Task: estimate the transition-state theory on r2SCAN+rVV10 result for the reaction [C5H7O2]* + Hf(OtBu)4 → OtBu* + [C5H7O2]Hf(OtBu)3* (Hf(OtBu)4 = tetrakis(tert-butoxo)hafnium) at a full inhibitor layer of acetylacetone (enol) (bound by Hacac + OH* → C5H7O2* + H2O; 3.3 per nm²) on amorphous HfO2 with 6.7 OH/nm² (1.19 nm² periodic slab, gas held at 10 Pa) (remark: not checked against measurements; a higher saddle may lie on the way; a product has no bond to the surface, and might desorb; an unconfirmed saddle; one patch of a glass that a learned potential made; with estimated vibrations).
Answer: base-10 logarithm of the reverse rate coefficient in s⁻¹ at 250 °C -18.6